DFT results

With LAK on r2SCAN geometries, we obtain for an O atom (bonded to 1 In and 2 Ga; 3.62 Å from the defect) at interstitial H (charge -1; as H on metal; nearest metals Zn at 1.8 Å, In at 1.9 Å, Ga at 2.9 Å, Zn at 2.9 Å and In at 3.1 Å) in amorphous In-Ga-Zn oxide (In:Ga:Zn = 1:4:1) (remark: such values missed their lab check; a learned potential made the glass; usually not the lowest form at this charge) a quadrupole coupling C_Q of ¹⁷O of 4.22 MHz.

With LAK on r2SCAN geometries, we obtain for an O atom (bonded to 3 In; 2.83 Å from the defect) at interstitial H (charge -1; as a hydroxyl; nearest metals Ga at 2.6 Å, In at 2.7 Å, In at 2.7 Å, Zn at 2.8 Å and Zn at 2.8 Å) in amorphous In-Ga-Zn oxide (In:Ga:Zn = 3:1:2) (remark: such values missed their lab check; a learned potential made the glass; metals trap two of the electrons, and in HSE06 such forms are almost never as stable as charge +1; includes a lasting rearrangement of the glass) a quadrupole coupling C_Q of ¹⁷O of 4.45 MHz.

With HSE06 on r2SCAN geometries, we obtain for an O atom (bonded to 2 In and 1 Ga; 2.92 Å from the defect) at interstitial H (charge -1; as a hydroxyl; nearest metals Ga at 2.4 Å, Ga at 2.5 Å, Ga at 2.5 Å, In at 2.9 Å and Ga at 3.2 Å) in amorphous indium gallium oxide with an atomic In:Ga ratio of 1:2 (remark: such values missed their lab check; a learned potential made the glass; metals trap two of the electrons, and in HSE06 such forms are almost never as stable as charge +1) a quadrupole coupling C_Q of ¹⁷O of -4.75 MHz.

With LAK on r2SCAN geometries, we obtain for an O atom (bonded to 3 In and 1 Ga; 3.12 Å from the defect) at interstitial H (charge -1; as H on metal; nearest metals In at 1.8 Å, In at 2.2 Å, Ga at 3.0 Å, Zn at 3.6 Å and In at 3.7 Å) in amorphous In-Ga-Zn oxide (In:Ga:Zn = 3:2:1) (remark: such values missed their lab check; a learned potential made the glass; usually not the lowest form at this charge; includes a lasting rearrangement of the glass) a quadrupole coupling C_Q of ¹⁷O of -2.93 MHz.

With LAK on r2SCAN geometries, we obtain for an O atom (bonded to 1 Ga and 3 Zn; 2.65 Å from the defect) at an O vacancy holding one H (charge +1; as H on metal; the missing O was bonded to 1 Ga and 3 Zn; nearest metals Ga at 1.9 Å, Zn at 2.0 Å, Zn at 2.5 Å, Zn at 2.6 Å and Zn at 3.5 Å) in amorphous gallium zinc oxide with an atomic Ga:Zn ratio of 1:2 (remark: such values missed their lab check; a learned potential made the glass) a quadrupole coupling C_Q of ¹⁷O of 1.69 MHz.

With LAK on r2SCAN geometries, we obtain for an O atom (bonded to 1 Ga and 2 Zn; 3.96 Å from the defect) at an O vacancy holding one H (charge +1; as H on metal; the missing O was bonded to 3 Ga; nearest metals Ga at 1.7 Å, Ga at 2.7 Å, Ga at 2.8 Å, Ga at 3.1 Å and Ga at 3.4 Å) in amorphous Ga-Zn oxide (Ga:Zn = 5:1) (remark: such values missed their lab check; a learned potential made the glass) a quadrupole coupling C_Q of ¹⁷O of 4.60 MHz.

With HSE06 on r2SCAN geometries, we obtain for an O atom (bonded to 1 In and 2 Ga; 1.75 Å from the defect) at an O vacancy (charge +2; the missing O was bonded to 3 Ga; nearest metals Ga at 1.6 Å, Ga at 2.4 Å, Ga at 3.1 Å, In at 3.3 Å and Ga at 3.6 Å) in amorphous indium gallium oxide with an atomic In:Ga ratio of 1:5 (remark: such values missed their lab check; a learned potential made the glass; includes a lasting rearrangement of the glass) a quadrupole coupling C_Q of ¹⁷O of 5.53 MHz.

With HSE06 on r2SCAN geometries, we obtain for an O atom (bonded to 1 In and 2 Ga at 1.91 to 2.11 Å) in non-crystalline In–Ga–Zn oxide with [In]:[Ga]:[Zn] = 2:3:1 (quenched structure 8, no defects) (remark: such values missed their lab check; a learned potential made the glass) a quadrupole coupling C_Q of ¹⁷O of 5.05 MHz.

With HSE06 on r2SCAN geometries, we obtain for an O atom (bonded to 2 In and 1 Zn; 3.10 Å from the defect) at an O vacancy (charge 0; the missing O was bonded to 3 In and 1 Zn; nearest metals In at 1.9 Å, In at 2.2 Å, Zn at 2.5 Å, In at 2.6 Å and Ga at 3.2 Å) in non-crystalline In–Ga–Zn oxide with [In]:[Ga]:[Zn] = 4:1:1 (remark: such values missed their lab check; a learned potential made the glass) a quadrupole coupling C_Q of ¹⁷O of 5.60 MHz.

Calculations on an O atom (bonded to 1 Ga and 2 Zn at 1.81 to 1.95 Å) in non-crystalline In–Ga–Zn oxide with [In]:[Ga]:[Zn] = 1:3:6 (quenched structure 6, no defects) with r²SCAN (remark: such values missed their lab check; a learned potential made the glass) yield a quadrupole coupling C_Q of ¹⁷O of 4.91 MHz and a field-gradient asymmetry η of 0.45.

With LAK on r2SCAN geometries, we obtain for an O atom (bonded to 4 Zn; 3.19 Å from the defect) at an O vacancy holding one H (charge +1; as H on metal; the missing O was bonded to 4 Zn; nearest metals Zn at 1.6 Å, Zn at 2.0 Å, Zn at 2.1 Å, Zn at 2.9 Å and Zn at 3.5 Å) in amorphous gallium zinc oxide with an atomic Ga:Zn ratio of 1:5 (remark: such values missed their lab check; a learned potential made the glass) a quadrupole coupling C_Q of ¹⁷O of -1.63 MHz.

Calculations on an O atom (bonded to 3 In at 2.14 to 2.21 Å) in non-crystalline In–Ga–Zn oxide with [In]:[Ga]:[Zn] = 10:1:1 (quenched structure 7, no defects) with r²SCAN (remark: such values missed their lab check; a learned potential made the glass) yield a quadrupole coupling C_Q of ¹⁷O of 2.38 MHz and a field-gradient asymmetry η of 0.12.

With HSE06 on r2SCAN geometries, we obtain for an O atom (bonded to 2 In, 1 Ga and 1 Zn; 3.94 Å from the defect) at an O vacancy with one H 2.7 Å away (charge -1; as H on metal; the missing O was bonded to 1 In and 3 Zn; the metals nearest to the vacant site are Zn at 1.6 Å, Zn at 1.8 Å, In at 2.0 Å, Zn at 2.2 Å and Zn at 3.1 Å) in non-crystalline In–Ga–Zn oxide with [In]:[Ga]:[Zn] = 5:1:6 (remark: such values missed their lab check; a learned potential made the glass; it may ionize in a larger cell; metals trap two of the electrons, and in HSE06 such forms are almost never as stable as charge +1) a quadrupole coupling C_Q of ¹⁷O of 3.39 MHz.

With LAK on r2SCAN geometries, we obtain for an O atom (bonded to 2 In and 2 Zn; 2.43 Å from the defect) at interstitial H (charge +1; as a hydroxyl; nearest metals Zn at 2.4 Å, Ga at 2.4 Å, In at 2.4 Å, In at 2.5 Å and Zn at 2.6 Å) in non-crystalline In–Ga–Zn oxide with [In]:[Ga]:[Zn] = 5:1:3 (remark: such values missed their lab check; a learned potential made the glass) a quadrupole coupling C_Q of ¹⁷O of 5.03 MHz.

Calculations on an O atom (bonded to 3 In and 1 Zn; 3.92 Å from the defect) at an O vacancy (charge +2; the missing O was bonded to 4 Zn; nearest metals Zn at 2.0 Å, Zn at 2.1 Å, Zn at 2.3 Å, Zn at 2.5 Å and Zn at 3.5 Å) in amorphous indium zinc oxide with an atomic In:Zn ratio of 1:2 with r²SCAN (remark: such values missed their lab check; a learned potential made the glass; includes a lasting rearrangement of the glass) yield a quadrupole coupling C_Q of ¹⁷O of 1.75 MHz and a field-gradient asymmetry η of 0.81.

Calculations on an O atom (bonded to 1 In, 1 Ga and 1 Zn; 3.87 Å from the defect) at an O vacancy with one H 2.4 Å away (charge -1; as H on metal; the missing O was bonded to 3 Ga; the metals nearest to the vacant site are Ga at 1.4 Å, Zn at 2.0 Å, Ga at 2.3 Å, Zn at 3.0 Å and Ga at 3.2 Å) in non-crystalline In–Ga–Zn oxide with [In]:[Ga]:[Zn] = 1:2:1 with HSE06 on r2SCAN geometries (remark: such values missed their lab check; a learned potential made the glass; metals trap two of the electrons, and in HSE06 such forms are almost never as stable as charge +1) yield a quadrupole coupling C_Q of ¹⁷O of 6.23 MHz.

Calculations on an O atom (bonded to 2 In and 2 Zn; 3.88 Å from the defect) at interstitial H (charge +1; as a hydroxyl; nearest metals In at 2.6 Å, Ga at 2.6 Å, In at 2.7 Å, In at 3.1 Å and In at 3.2 Å) in amorphous In-Ga-Zn oxide (In:Ga:Zn = 2:1:3) with LAK on r2SCAN geometries (remark: such values missed their lab check; a learned potential made the glass; includes a lasting rearrangement of the glass) yield a quadrupole coupling C_Q of ¹⁷O of -3.06 MHz.

With LAK on r2SCAN geometries, we obtain for an O atom (bonded to 1 In and 2 Ga; 2.76 Å from the defect) at an O vacancy holding two H (charge 0; as two H on metals; the missing O was bonded to 3 In and 1 Ga; nearest metals In at 1.9 Å, In at 2.1 Å, Ga at 2.4 Å, In at 2.5 Å and In at 3.9 Å) in amorphous In-Ga oxide (In:Ga = 1:1) (remark: such values missed their lab check; a learned potential made the glass) a quadrupole coupling C_Q of ¹⁷O of 4.10 MHz.

With r²SCAN, we obtain for an O atom (bonded to 2 In and 1 Ga; 2.95 Å from the defect) at interstitial H (charge +1; as a hydroxyl; nearest metals Zn at 2.4 Å, Zn at 2.4 Å, In at 2.7 Å, In at 2.9 Å and Ga at 3.0 Å) in non-crystalline In–Ga–Zn oxide with [In]:[Ga]:[Zn] = 3:1:1 (remark: such values missed their lab check; a learned potential made the glass) a quadrupole coupling C_Q of ¹⁷O of 3.57 MHz and a field-gradient asymmetry η of 0.24.

With r²SCAN, we obtain for an O atom (bonded to 3 In at 2.08 to 2.14 Å) in amorphous indium zinc oxide with an atomic In:Zn ratio of 2:1 (quenched structure 7, no defects) (remark: such values missed their lab check; a learned potential made the glass) a quadrupole coupling C_Q of ¹⁷O of 4.83 MHz and a field-gradient asymmetry η of 0.58.

Calculations on an O atom (bonded to 1 In, 1 Ga and 1 Zn; 3.72 Å from the defect) at an O vacancy with one H 3.4 Å away (charge -1; as H on metal; the missing O was bonded to 1 Ga and 2 Zn; the metals nearest to the vacant site are Zn at 1.6 Å, Zn at 1.7 Å, Zn at 2.1 Å, Zn at 2.2 Å and Zn at 3.3 Å) in non-crystalline In–Ga–Zn oxide with [In]:[Ga]:[Zn] = 1:1:4 with LAK on r2SCAN geometries (remark: such values missed their lab check; a learned potential made the glass; it may ionize in a larger cell; metals trap two of the electrons, and in HSE06 such forms are almost never as stable as charge +1; includes a lasting rearrangement of the glass) yield a quadrupole coupling C_Q of ¹⁷O of 4.49 MHz.

Calculations on an O atom (bonded to 4 In at 2.09 to 2.30 Å) in glassy In<sub>2</sub>O<sub>3</sub> (quenched structure 5, no defects) with r²SCAN (remark: such values missed their lab check; a learned potential made the glass) yield a quadrupole coupling C_Q of ¹⁷O of 1.50 MHz and a field-gradient asymmetry η of 0.16.

Calculations on an O atom (bonded to 2 In and 1 Ga; 3.39 Å from the defect) at an O vacancy (charge 0; the missing O was bonded to 2 In and 1 Ga; nearest metals Ga at 1.4 Å, In at 2.0 Å, In at 2.0 Å, Ga at 3.1 Å and Zn at 3.1 Å) in low-density amorphous InGaZnO<sub>4</sub> (4.75 g/cm³) with LAK on r2SCAN geometries (remark: such values missed their lab check; a learned potential made the glass) yield a quadrupole coupling C_Q of ¹⁷O of 4.05 MHz.

With r²SCAN, we obtain for an O atom (bonded to 3 In and 1 Ga at 1.95 to 2.24 Å) in amorphous indium gallium oxide with an atomic In:Ga ratio of 3:1 (quenched structure 7, no defects) (remark: such values missed their lab check; a learned potential made the glass) a quadrupole coupling C_Q of ¹⁷O of 2.22 MHz and a field-gradient asymmetry η of 0.86.